We ran DFT-LDA on the polar Pca2₁ phase of HfO2 with 6.25 cat.% Nd and compensating vacancies on 1.56% of O sites (film orientation (111), biaxial strain -2%, one Hf30Nd2O63 SQS, switching path: uniform, via Pbcm, oxygen through the cation planes) (remark: the same calculation in r2SCAN+rVV10 missed its lab check; real films switch at far lower fields) and found that its intrinsic Ec from the steepest slope of the path (forward) is 15.8 MV/cm and its intrinsic switching field from the maximum slope of the energy path, backward is 17.0 MV/cm.
We ran r2SCAN+rVV10 on polar o-Hf0.5Zr0.5O2 co-doped on the cation sublattice with Ca (3.12%) and W (3.12%) (zero pressure, single Hf15Zr15CaWO64 SQS realization, uniform (no nucleation or domain walls) switching via Pbcm with through-plane O displacement past the cations) (remark: this method missed its lab check; real films switch at far lower fields) and found that its intrinsic Ec from the steepest slope of the path (forward) is 16.5 MV/cm and its intrinsic switching field from the maximum slope of the energy path, backward is 17.1 MV/cm.